Rb2Hg3UBr6 (space group C2/m) / HSE06 / calculated least direct gap 1.78 eV
La3IrSi3 (space group C2/m), 193Ir Mössbauer spectrum / r2SCAN / quadrupole splitting (Ir) 1.45 mm/s / field gradient Vzz (Ir) 9.40 ×10²¹ V/m² / field gradient's asymmetry (Ir) 0.09
Cu$_5$PtSc$_6$ (space group Cmmm, No. 65) / r2SCAN / field gradient Vzz (Pt) -3.61 ×10²¹ V/m² / field gradient's asymmetry (Pt) 0.58
LiSrMoF6 (space group P312) / r2SCAN with spin–orbit coupling / magnetic anisotropy constant 0.53 MJ/m³ / magnetic anisotropy energy 0.43 meV per magnetic atom / magnetic anisotropy field 5.0 T / magnetic hardness parameter 3.04 / bound on the energy product 14 kJ/m³
AuLaO$_2$ (space group R$\bar{3}$m, No. 166) / r2SCAN / field gradient Vzz (Au) -44.0 ×10²¹ V/m² / field gradient's asymmetry (Au) 0.00
Zn4B6O13 (space group I-43m), at 300 K / r2SCAN / median speed (heat carriers) 4.3 km/s
ordered Hf$_{0.5}$Ti$_{0.5}$O$_2$ (space group P2/c, No. 13), Nb dopant on a Hf site (NbHf), growth conditions giving the lowest defect formation energy / r2SCAN with HSE06 band edges (remark: further charges may be stable) / formation energy with Fermi level in mid gap -0.62 eV
AgAuZn5 (space group P4/mmm) / r2SCAN / field gradient Vzz (Au) -12.6 ×10²¹ V/m² / field gradient's asymmetry (Au) 0.00 / quadrupole coupling size (Au) 166 MHz / highest NQR line (Au) 83.0 MHz